[scalar-relativistic PBE0] isolated neutral Co–Sn atom pair, lowest electronic state found, relative to the separate atoms (remark: not checked against measurements): interaction energy ΔE_int at 1.3 Å = 40.40 eV, interaction energy ΔE_int at 1.4 Å = 25.81 eV, interaction energy ΔE_int at 1.5 Å = 16.29 eV, interaction energy ΔE_int at 1.6 Å = 9.768 eV, interaction energy ΔE_int at 1.8 Å = 2.567 eV, interaction energy ΔE_int at 2 Å = -0.419 eV
[scalar-relativistic LDA] isolated neutral Ni–Pb atom pair, lowest electronic state found, relative to the separate atoms (remark: not checked against measurements): interaction energy ΔE_int at 0.35 Å = 8070.8 eV, interaction energy ΔE_int at 0.4 Å = 5522.5 eV, interaction energy ΔE_int at 0.45 Å = 3905.6 eV, interaction energy ΔE_int at 0.5 Å = 2812.9 eV, interaction energy ΔE_int at 0.6 Å = 1487.0 eV, interaction energy ΔE_int at 0.7 Å = 826.3 eV
[scalar-relativistic PBE0] isolated neutral Rh–Cs atom pair, lowest electronic state found, relative to the separate atoms (remark: not checked against measurements): interaction energy ΔE_int at 0.35 Å = 9118.3 eV, interaction energy ΔE_int at 0.4 Å = 6317.0 eV, interaction energy ΔE_int at 0.45 Å = 4570.4 eV, interaction energy ΔE_int at 0.5 Å = 3390.5 eV, interaction energy ΔE_int at 0.6 Å = 1921.1 eV, interaction energy ΔE_int at 0.7 Å = 1112.3 eV
[scalar-relativistic ωB97M-V] isolated neutral K–Ta atom pair, lowest electronic state found, relative to the separate atoms (remark: not checked against measurements; lacks spin-orbit coupling, which matters here): interaction energy ΔE_int at 2.8 Å = -0.329 eV
[scalar-relativistic MP2] isolated neutral Y–Hf atom pair, lowest electronic state found, relative to the separate atoms (remark: not checked against measurements; lacks spin-orbit coupling, which matters here): interaction energy ΔE_int at 1.1 Å = 137.3 eV, interaction energy ΔE_int at 1.2 Å = 88.12 eV, interaction energy ΔE_int at 1.3 Å = 56.72 eV, interaction energy ΔE_int at 1.4 Å = 36.44 eV, interaction energy ΔE_int at 1.5 Å = 22.98 eV, interaction energy ΔE_int at 1.8 Å = 4.389 eV
[scalar-relativistic Hartree-Fock] isolated neutral Cl–Ti atom pair, lowest electronic state found, relative to the separate atoms (remark: not checked against measurements): interaction energy ΔE_int at 0.2 Å = 7296.5 eV, interaction energy ΔE_int at 0.25 Å = 4700.9 eV, interaction energy ΔE_int at 0.3 Å = 3118.4 eV, interaction energy ΔE_int at 0.35 Å = 2128.1 eV, interaction energy ΔE_int at 0.4 Å = 1508.4 eV, interaction energy ΔE_int at 0.45 Å = 1106.2 eV
[scalar-relativistic LDA] isolated neutral In–Pb atom pair, lowest electronic state found, relative to the separate atoms (remark: not checked against measurements): interaction energy ΔE_int at 0.4 Å = 8727.9 eV, interaction energy ΔE_int at 0.45 Å = 6112.5 eV, interaction energy ΔE_int at 0.5 Å = 4433.2 eV, interaction energy ΔE_int at 0.6 Å = 2497.3 eV, interaction energy ΔE_int at 0.7 Å = 1447.8 eV, interaction energy ΔE_int at 0.8 Å = 865.5 eV
[scalar-relativistic MP2] isolated neutral Cl–W atom pair, lowest electronic state found, relative to the separate atoms (remark: not checked against measurements; lacks spin-orbit coupling, which matters here): interaction energy ΔE_int at 1.6 Å = 5.090 eV, interaction energy ΔE_int at 1.8 Å = -0.815 eV, interaction energy ΔE_int at 2 Å = -3.433 eV